Computed values

HISS predicts that V_O with NH added near the interface of m-HfO₂(001) on a-SiO₂ (d_int = 6.2 Å (in a-SiO₂, from interface #1)) (remark: one site in one model; the same calculation in HSE06 missed its lab check) has an ε(+1/0) − E_VBM (monoclinic HfO₂) of 1.26 eV. HSE gives Ge on Si's site next to interstitial H in α-quartz SiO2 (P3221) (net spin 1 μB at charge 0 and 0 μB at charge -1) (remark: it has rearranged away from the named sites; one charge is never the lowest (negative U); such energies were too low in their lab check) an Eem for electron capture at q = 0 (vertical, if radiative) of 1.45 eV, a vertical optical transition energy for electron ionization at q = -1 of 4.88 eV, a vertical transition energy for radiative hole capture, initial charge state -1 of 2.95 eV and a vertical photoionization energy for hole emission from charge state 0 of 6.38 eV. harmonic transition-state theory on optB88-vdW//rev-vdW-DF2 gives the reaction CH3* → CH2* + H* on Co/Si-terminated CoSi(100) precovered with 6.8 CH3 per nm² (1.17 nm² cell) (remark: the same calculation in rev-vdW-DF2 missed its lab check on clean surfaces' barriers; the layer rearranges into a higher form than its reference, and a lower one may exist) a log10(k1/s⁻¹), forward step, T = 200 °C of 8.8, a log10(k1/s⁻¹), forward step, T = 300 °C of 9.6, a log10(k1/s⁻¹), forward step, T = 400 °C of 10.1 and a log10 kb (s⁻¹ per site, unit coverages) at 300 °C of 12.0. RPBE//r2SCAN+rVV10 gives the etch step (*Ge)GeCl3 + *Si-Cl → *Ge-*Si + GeCl4(g), where the two that stay were already bonded before the step (GeCl4 leaving, with a neighbour's Cl; once the site has reacted with 2 HCl) on (2×1) Si₀.₅Ge₀.₅(100) with one chlorine atom chemisorbed on each atom of the surface dimers (before its 2.49 Å bond breaks, the reacting Ge has bonded neighbors Cl at 2.15, 2.15, 2.16 Å and Ge at 2.49 Å, simulation cell area 1.22 nm²) (remark: r2SCAN+rVV10 missed its lab check on barriers; a better way to the gas may need less; includes the strain of a crowded layer; one random arrangement of the alloy) an effective barrier (largest energy rise from an earlier to a later state along the pathway, including desorption) of 0.46 eV. DD-RSH-CAM gives a chromium substitutional on zinc (Cr_Zn) in MgZn₃Se₄ (magnesium zinc selenide) (P4̄3m, #215) (alloy with an ordered atomic arrangement) a d_min(Cr–Se), q = +1 of 2.44 Å, a chromium displacement from the lattice site in the +1 charge state of 0.11 Å, a d_min(Cr–Se), q = 0 of 2.55 Å, a chromium displacement from the lattice site in the 0 charge state of 0.01 Å, a d_min(Cr–Se), q = -1 of 2.58 Å and a chromium displacement from the lattice site in the -1 charge state of 0.02 Å. harmonic transition-state theory on optB88-vdW//rev-vdW-DF2 predicts that the reaction AlHF2* → AlF2* + H* on Pt(111) (remark: the same calculation in rev-vdW-DF2 missed its lab check on barriers; the saddle is mainly another motion than the bond's breaking) has a log10(k1/s⁻¹), forward step, T = 200 °C of 12.6, a log10(k1/s⁻¹), forward step, T = 300 °C of 12.6, a log10(k1/s⁻¹), forward step, T = 400 °C of 12.6, a log10 kb (s⁻¹ per site, unit coverages) at 300 °C of -0.9 and a log10 of the fraction of gas-phase collisions with the surface that lead to reaction at 300 °C of 0.0. r2SCAN+rVV10 predicts that the band of the Hf-O stretch of OH bonded to Hf and Zn (one mode per cell) at the reacting site after the step O-H* + HfCl4 → O-HfCl3* + HCl on hydroxylated (0001)-oriented wurtzite ZnO surface with 5.6 × 10¹⁴ bridging OH/cm² (A_cell = 1.1 nm²) (remark: the slab has an unscreened polarization field; the product may have lower forms) has a mean internuclear distance r of the bonds taking part in the stretch of 1.997 Å and a Cartesian harmonic force constant k coupling the two atoms along their bond of 15.0 eV/Å². PBEsol on rescaled r2SCAN geometries predicts that phosphorus hopping between interstitial positions in titanium disilicide (Cmcm, #63) (host Si pushed off its site and replaced by P in the relaxed initial state) (remark: not checked against measurements; the lowest interstitial has a host atom off its site, which may take a high barrier to reach; in the undisturbed crystal it would dissolve less, bind to vacancies more strongly and perhaps move faster; a lower path may have been missed; reaching this path from the most stable site may cost more) has a migration barrier for 3D diffusion without ZPE correction of 1.38 eV and an activation energy for three-dimensional migration including r2SCAN zero-point energy of 1.38 eV.